Simulation summary

According to HSE06 hybrid DFT, a neutral missing Zr atom (v_Zr) in a sheet of S6 Ta1 Zr2 (27-atom simulation cell) (remark: doubtful) has a vacuum work function of 7.00 eV.
According to MS2, As2 Si1 Sr1 (#122) has a calculated smallest direct gap of 1.471 eV.
At the DFT (PBEsol) level, a neutral Ge-on-Al antisite in BaAlGe (P63/mmc) (48-atom cell) shows a near-Fermi-level density of states (DOS, window half-width ≈ 0.4 eV) of 0.489 states/eV per atom.
According to DFT (PBEsol), Sn5 Sr1 Te6 (#12) has a polycrystalline shear wave velocity of 2.017 km/s and a θ_D from the mean sound velocity of 209.8 K.
According to DFT (PBEsol), ordered Ba0.5Ca0.5S (#194) has an atomic volume of 26.4 Å^3/atom.
At the MACE-MPA-0 (machine-learned potential) level, N2 Nb1 V1 (#44) shows a Voigt–Reuss–Hill shear modulus of 124.3 GPa, a Hill-averaged Young's modulus of 330.9 GPa, a polycrystalline Poisson's ratio ν (Hill average) of 0.331, a longitudinal wave velocity of the polycrystalline aggregate of 8.299 km/s, a polycrystalline shear wave velocity of 4.169 km/s and a θ_D from the mean sound velocity of 646.6 K.
At the HSE06 hybrid DFT level, a Sb1 Sc1 Y1(100) slab (#129) (t_film = 6.4 Å) shows a near-Fermi-level density of states (DOS, window half-width ≈ 0.2 eV) of 0.922 states/eV per atom.
According to DFT (PBEsol), an In3 Pd1 Rh2 Y3(10-10) slab (#189) (t_film = 12.9 Å) has a surface energy per unit area of 1.43 J m⁻².
At the rev-vdW-DF2 level, Y8GaP3Se4 (R-3m) shows a near-Fermi-level density of states (DOS, window half-width ≈ 0.4 eV) of 0.300 states/eV per atom.
According to PET-OMat-S+D3(BJ) (machine-learned potential), Ag1 Ba1 Sb1 Se3 (#11) has an atomic volume of 27.1 Å^3/atom.
According to r2SCAN+D3(BJ)-ATM, a neutral missing Hf atom (v_Hf) (site 4 of 4) in ordered Hf0.875Zr0.125N (#2) (32-atom simulation cell) has a near-Fermi-level density of states (DOS, window half-width ≈ 0.4 eV) of 0.241 states/eV per atom.
At the DD-RSH-CAM level, Ge-site Ru (Ru_Ge) in Ge1 O3 Zn1 (#62) (on 1 of 8 sublattice sites) shows a calculated largest gap near E_F of 3.979 eV, a calculated energy gap between occupied and unoccupied states of 3.979 eV, a net spin magnetisation per cell of 2 Bohr magnetons and a maximum site-projected spin moment of 1.413 Bohr magnetons.
According to DFT (PBEsol), a K1 Li1 Te2 Zn1(100) slab (#119) (t_film = 4.3 Å) has a surface energy per unit area of 0.28 J m⁻².
According to HSE06 hybrid DFT, an Al1 Cu4(110) slab (#87) (t_film = 12.2 Å) has a vacuum work function of 4.13 eV.
At the r2SCAN meta-GGA level, NaCl-type HfC shows an atomic volume of 12.4 Å^3/atom.
At the DFT (PBEsol) level, a neutral missing Sn atom (v_Sn) in Au1 Hf4 N2 Sn1 (#187) (32-site supercell, all Δμ = 0 relative to the elemental phases) shows a defect formation enthalpy ΔH_f of 2.13 eV.
At the MVS level, ordered InP0.4As0.6 (#119) shows an average electron effective mass of 0.10 m_e.
At the TASK level, O-site N (N_O) (site 1 of 3) in O2 Si1 (#58) (x_N = 3.12%) shows a net spin magnetisation per cell of 1 Bohr magnetons and a maximum site-projected spin moment of 0.614 Bohr magnetons.
According to DFT (PBEsol), AgCu4Zn5 (P4/mmm) has a near-Fermi-level density of states (DOS, window half-width ≈ 0.2 eV) of 0.256 states/eV per atom.
At the r2SCAN meta-GGA level, a Ga5 Mn2 Ti1(100) slab (#139) (t_film = 5.7 Å) (remark: doubtful) shows a vacuum work function of 4.43 eV.
At the DFT (PBEsol) level, Sc substituting for Nb in Zr2Nb3Fe (R-3m) (8.33% Sc) shows a near-Fermi-level density of states (DOS, window half-width ≈ 0.4 eV) of 0.951 states/eV per atom.
At the TASK level, a (110) film of C2 Mg1 (approximately 14 Å thick) shows an E_vac − E_CBM of 3.51 eV.
According to DFT (PBEsol), Cs2YbCl4 (I4/mmm) has a cell parameter a of 5.316 Å and a lattice parameter c of 17.02 Å.
According to DFT (PBEsol), Ge-site Na (Na_Ge) in β-MoGe2 (on 1 of 18 sublattice sites) has a substitution energy E_sub of 2.30 eV.
According to rev-vdW-DF2, As1 S4 Y1 (#2) has an average electron effective mass of 0.71 m_e.
According to r2SCAN+SOC, Ag2 Ba4 N1 (#11) (remark: doubtful: it includes the strain energy of another functional's geometry) has a heat of formation of -0.34 eV atom⁻¹.
According to DFT (PBEsol), a neutral missing F atom (v_F) in F6 Na1 Rb2 Ru1 (#225) (30-atom simulation cell) has a near-Fermi-level density of states (DOS, window half-width ≈ 0.4 eV) of 0.469 states/eV per atom, a spin polarization ratio near the Fermi energy of -78.22 % and a net spin magnetisation per cell of 4 Bohr magnetons.
At the HSE06 hybrid DFT level, Zr5FeZn4 (P4/mmm) shows a net spin moment of 0.05 μ_B/atom.
According to DFT (PBEsol), Al-site Te (Te_Al) in ScAlO3 perovskite (#62) (on 1 of 8 sublattice sites) has a net spin magnetisation per cell of 1 Bohr magnetons and a maximum site-projected spin moment of 0.147 Bohr magnetons.
According to rev-vdW-DF2, a neutral S-on-Pt antisite in PtSTe (C2/m) (36-atom cell) has a near-Fermi-level density of states (DOS, window half-width ≈ 0.4 eV) of 0.284 states/eV per atom.
At the HSEsol level, Ag1 Al2 Li1 S4 (#82) shows a calculated largest gap near E_F of 3.779 eV and a calculated energy gap between occupied and unoccupied states of 3.779 eV.
According to HSE06 hybrid DFT, Si substituting for P (site 4 of 8) in TlP5 (Pmc21) (1 in 20) (remark: doubtful) has a net spin magnetisation per cell of 0.000 Bohr magnetons and a maximum site-projected spin moment of 0.000 Bohr magnetons.